* (0001)-oriented β-Si$_{3}$N$_{4}$ covered by NH$_{2}$ and NH species at respective areal densities of 6.0 and 6.0 per nm², etch step (*N)2(*NH)Ge(NH2) + HF(g) → (*N)2(*NH)GeF + NH3(g) (HF replacing NH2; Ge in place of the reacting Si atom), 1.50 nm² surface cell: rev-vdW-DF2//r²SCAN+rVV10 (remark: not checked against measurements) initial-state adsorption energy E$_{ad}$ (negative for binding) -0.75 eV, relative energy of the separated products (separated reactants = 0) -0.59 eV, adsorbed product complex energy with respect to the isolated reactants -0.89 eV, energy required to desorb the volatile reaction product 0.30 eV
* dissociative ionization of gaseous Rh(O)H into RhO + H⁺ + 2 e⁻ by electron impact: PBE0-D3(BJ)//ωB97X-D3(BJ) (remark: not checked against measurements) thermodynamic threshold (T = 0 K) 16.08 eV
* O vacancy near the amorphous Al$_{2}$O$_{3}$/amorphous SiO$_{2}$ interface, at a depth of 5.9 Å in amorphous SiO$_{2}$ from interface 2, 2-fold coordinated by Si, E$_{F}$ = E$_{VBM}$ of a-Al$_{2}$O$_{3}$, relative to molecular O$_{2}$: HSE (remark: one site in one model; not converged with the cell's size; not checked against measurements) ΔE$_{f}$, charge state +2 1.49 eV, ΔE$_{f}$, charge state +1 4.43 eV
* the gas-phase silylation BCl3 + SiH4 → BCl2SiH3 + HCl: PBE0-D3(BJ)//ωB97X-D3(BJ) (remark: not checked against measurements) heat of reaction ΔH at 298 K 86.8 kJ mol⁻¹